* gas-phase dissociative electron attachment e⁻ + Htfac → CF3C(OH)CHC(O)CH2⁻ (rearranged) + H, parent molecule: trifluoroacetylacetone (enol): r²SCAN-D4//ωB97X-D3(BJ) (remark: not checked against measurements) thermochemical threshold energy at 0 K 1.02 eV
* gas-phase electron-impact dissociative ionization BF2I + e⁻ → F⁺ + BFI + 2e⁻: ωB97M-V//ωB97X-D3(BJ) (remark: not checked against measurements) thermochemical threshold energy at 0 K 24.60 eV
* gas-phase dissociative ionization e⁻ + Ni(CNMe) → Ni⁺ + CNMe + 2 e⁻, CNMe: methyl isocyanide: B2GP-PLYP-D3(BJ)//ωB97X-D3(BJ) (remark: not checked against measurements) thermochemical threshold energy at 0 K 10.26 eV
* the gas-phase dissociative electron attachment e⁻ + GaF2 → GaF + F⁻: ωB97M-V//ωB97X-D3(BJ) (remark: not checked against measurements) thermochemical threshold energy at 0 K -0.52 eV
* gas-phase dissociative electron attachment e⁻ + TiCl(OEt) → TiCl + OEt⁻: B2GP-PLYP-D3(BJ)//ωB97X-D3(BJ) (remark: not checked against measurements) thermochemical threshold energy at 0 K 3.34 eV
* reaction SiH(SH)(g) + e⁻ → SiH(g) + SH⁻(g): ωB97M-V//ωB97X-D3(BJ) (remark: not checked against measurements) thermochemical threshold energy at 0 K 1.60 eV
* the gas-phase dissociative ionization e⁻ + Zn(SMe)2 → Zn(SMe) + SMe⁺ + 2 e⁻: r²SCAN-D4//ωB97X-D3(BJ) (remark: not checked against measurements) thermochemical threshold energy at 0 K 12.28 eV
* electron-attachment-induced cleavage of vapor-phase CClBr2 into neutral CBr2 and the atomic chlorine anion: CCSD(T)//ωB97X-D3(BJ) (remark: not checked against measurements) thermochemical threshold energy at 0 K -0.67 eV
* gas-phase electron-impact dissociative ionization HfCl3(OSiH3) + e⁻ → Cl⁺ + HfCl2(OSiH3) + 2e⁻: r²SCAN-D4//ωB97X-D3(BJ) (remark: not checked against measurements) thermochemical threshold energy at 0 K 18.31 eV
* the gas-phase dissociative electron attachment e⁻ + Cu(OiPr) → Cu⁻ + OiPr: CCSD(T)//ωB97X-D3(BJ) (remark: not checked against measurements) thermochemical threshold energy at 0 K 1.66 eV
* dissociative electron capture by gaseous GaBr2 to give GaBr⁻ and atomic bromine: PBE0-D3(BJ)//ωB97X-D3(BJ) (remark: not checked against measurements) thermochemical threshold energy at 0 K 1.28 eV
* dissociative ionization of gaseous CoBr(CO) by electron impact to give CoBr + CO⁺ + 2 e⁻: CCSD(T)//ωB97X-D3(BJ) (remark: not checked against measurements) thermochemical threshold energy at 0 K 15.89 eV